First-principles data

1. Zn_Al point defect close to the interface of amorphous Al₂O₃ on amorphous InGaZn₄O₇, 5-coordinated site (all O) in amorphous InGaZn₄O₇, 0.4 Å away from interface 1: TASK (remark: one site in one model; shallow levels aren't counted) stable charge across the gap of amorphous InGaZn4O7 -1 e
2. oxygen-vacancy–fluorine complex near the interface of an amorphous HfO₂ film on amorphous InGaZn₄O₇, 1.0 angstroms inside the HfO₂ (amorphous) from interface 1: r2SCAN meta-GGA (remark: one site in one model; shallow levels aren't counted) stable charge across the gap of amorphous InGaZn4O7 1 e